r2SCAN+U run on sodium cobalt(II) phosphate (P2_1/c, no. 14) finished: energy above the convex hull = 8 meV per atom, ρ = 3.04 g cm⁻³
r2SCAN meta-GGA run on Pd4Au5Zn (P4/mmm) finished: Pd 4d projected DOS at the Fermi level (states/eV per Pd atom) = 0.53, Au 5d projected DOS at the Fermi level (states/eV per Au atom) = 0.15, Zn 3d projected DOS at the Fermi level (states/eV per Zn atom) = 0.006
r2SCAN meta-GGA run on AuCu2Zn (Pmm2, no. 25) finished: interband part of Im ε(ω) at a photon energy of 3 eV = 7.7, interband part of Im ε(ω) at a photon energy of 5 eV = 5.3
r2SCAN meta-GGA run on DyNiSi2 (Cmcm) finished: plasma frequency = 4.71 eV, √⟨v_F²⟩ = 6.35 ×10⁵ m/s, product of electrical resistivity ρ and carrier mean free path λ = 15.0 ×10⁻¹⁶ Ω m², plasma frequency along the direction where it is lowest = 3.80 eV, max. plasma freq. = 5.15 eV, ρλ product along the best axis = 13.0 ×10⁻¹⁶ Ω m²
r2SCAN+rVV10 run on Br2CaI2K2 (Immm, no. 71) finished: electron DOS effective mass = 0.59 m_0, N_c at room temperature = 1.1e+19 cm⁻³, E_CB2 − E_CB1 = 0.61 eV, m_h = 1.1 m_0, hole density-of-states effective mass = 1.9 m_0, hole effective density of states (Nv) at room temperature = 6.6e+19 cm⁻³
r2SCAN+rVV10 run on RbK3Pt2As2 (Pm) finished: density of states at the Fermi level with spin-orbit coupling = 0.33 per eV per atom
r2SCAN+rVV10 shifted to the HSE06 gap run on C7H7BN2O (P2_1/c, no. 14) finished: n (λ = 589 nm, E at 12° to a) = 1.68, refractive index (589 nm, 18° from c) = 2.06, refractive index along the b axis at 589 nm = 2.07
r2SCAN meta-GGA run on La4Sn3 (I-43d, no. 220) finished: La–Sn nearest-neighbor distance = 3.26 Å
r2SCAN+U run on AgCoO4Pt (Imma, no. 74) finished: avg. Bader vol. (Ag) = 18.0 Å3, avg. Bader vol. (Co) = 7.5 Å3, avg. Bader vol. (Pt) = 13.5 Å3, avg. Bader vol. (O) = 10.2 Å3
r2SCAN+rVV10 run on Bi2CsInRb2 (Ibam, no. 72) finished: In–Bi nearest-neighbor distance = 3.00 Å, Rb–Bi nearest-neighbor distance = 3.66 Å, Cs–Bi nearest-neighbor distance = 3.87 Å
r2SCAN meta-GGA run on CoFePdPt (I-4m2, no. 119) finished: interband part of Im ε(ω) at a photon energy of 3 eV = 14, interband part of Im ε(ω) at a photon energy of 5 eV = 6.9
r2SCAN+rVV10 run on C10H12F2O2S (P2_1, no. 4) finished: avg. Bader vol. (C) = 9.5 Å3, avg. Bader vol. (H) = 5.9 Å3, avg. Bader vol. (O) = 16.8 Å3, avg. Bader vol. (S) = 15.3 Å3, avg. Bader vol. (F) = 15.7 Å3
r2SCAN meta-GGA run on AuSc2Sn (I4/mmm, no. 139) finished: spectral reflectance R(λ) at 450 nm = 45 %, spectral reflectance R(λ) at 550 nm = 38 %, spectral reflectance R(λ) at 633 nm = 36 %, spectral reflectance R(λ) at 650 nm = 37 %
r2SCAN+rVV10 run on SSeSn2 (R-3m, no. 166) finished: average Sn Bader charge = 0.98 e, average Se Bader charge = -0.92 e, average S Bader charge = -1.05 e
r2SCAN meta-GGA run on Au4La5Zn (P4/mmm, no. 123) finished: density of states at the Fermi level with spin-orbit coupling = 0.76 per eV per atom
r2SCAN+rVV10 run on Ca2BiSb (R3m) finished: 400–700 nm absorption cross section per volume of a sphere in water in the small-particle limit = 9.1 μm²/μm³, 700–1350 nm absorption cross section per volume of a sphere in water in the small-particle limit = 1.3 μm²/μm³